Simulation summary

Q: What does HSE12 give for the (110) Cu5ScY4 surface (P4/mmm) (4.8 Å film)?
A: The theoretical energy gap is 0.0 eV.

Q: What does PBEsol+DMFT give for the (100) CoGeSiTi surface (Pmn2_1) (3.8 Å film)?
A: The max. long-lived d moment (PM state) is 0.321 μ_B, the highest instantaneous on-site magnetic moment of the d electrons is 1.632 μ_B and the quasi-particle mass in units of the bare band mass is 1.348.

Experimentally, PbNb0.5Fe0.5O3 (alloy, rhombohedral perovskite, R3m) has a density of 8.47 g/cm³ (ceramic, 298 K, X-ray density, X-ray diffraction).
Task: estimate the HSE result for FeNbO6Pb2 (Fm-3m).
Answer: ρ_calc 8.619 g cm⁻³, average nearest-neighbor distance 2.148 Å, lattice constant a 7.979 Å and mean Pb–neighbor distance (12 nearest neighbors) 2.821 Å

Task: estimate the HSE result for a neutral scandium monovacancy (V_Sc) in NSc2TiZn (P4/mmm) (30-atom cell, from the pure elements) (remark: doubtful: it includes the strain energy of another functional's geometry).
Answer: formation energy 3.3 eV

Task: estimate the r2SCAN+SOC result for AuCaGeY (F-43m).
Answer: volume 23 Å³/atom

Q: What does optB88-vdW give for Pd4Au3 (Immm)?
A: The theoretical energy gap is 0.0 eV.

Task: estimate the HISS result for arsenic incorporated on the germanium sublattice (As_Ge) in Au3Cu2Ge (P4/mmm) (1 in 4) (remark: doubtful: it relaxed to a cell whose proportions differ from the given one's by over 8%).
Answer: electronic DOS in a window of about ±0.4 eV centered on the Fermi energy 0.246 states/eV per atom

Task: estimate the SCAN+rVV10 result for O3OsTl (R-3) (remark: doubtful: it includes the strain energy of another functional's geometry).
Answer: heat of formation -0.9 eV atom⁻¹

Task: estimate the optB88-vdW result for AuHTe (P-1).
Answer: electronic DOS in a window of about ±0.4 eV centered on the Fermi energy 0.115 states/eV per atom

Q: What does GGA-PBEsol give for a slab cut parallel to the (110) plane of Fe4Ge (about 9 Å thick, with Os for the outermost Fe)?
A: The electronic DOS in a window of about ±0.2 eV centered on the Fermi energy is 1.166 states/eV per atom, the spin polarization near EF is -0.76 % and the maximum atom-resolved spin moment is 2.217 μ_B.

Task: estimate the HSE result for bromine incorporated on the sulfur sublattice (Br_S) (next to 2 Te and 1 Zr) in a sheet of S4TeZr (1 in 48) (remark: doubtful: the cells may differ in a second way, such as a distortion that only some of them made, so their differences needn't come from the stated change).
Answer: valence band maximum below the vacuum level 4.8 eV

Q: What does PET-MAD-S 1.6 (machine-learned potential) give for Br substituting for S (site 3 of 3) in Mg2Pb2S3Se (Pm) (1 in 12)?
A: The substitution energy E_sub is 0.4 eV.

Q: What does r²SCAN give for TaMoCuAl8 (Cm)?
A: The lattice constant a is 9.300 Å, the b-axis lattice constant is 3.697 Å and the c-axis lattice parameter is 10.11 Å.

Task: estimate the r2SCAN+D3(BJ) result for Se2Te2TiZr (P2/m).
Answer: average interlayer spacing 6.498 Å

Task: estimate the HSE result for neutral carbon at an interstitial site (C_i) in Ga3Rh4Sc (Pmmm) (32-atom cell, from the pure elements) (remark: doubtful: it includes the strain energy of another functional's geometry).
Answer: formation energy 3.8 eV

Q: What does HSE give for Hg substituting for In in NaAgIn2Te4 (I-42m) (1 in 8) (remark: doubtful: it includes the strain energy of another functional's geometry)?
A: The substitution energy E_sub is 1.5 eV.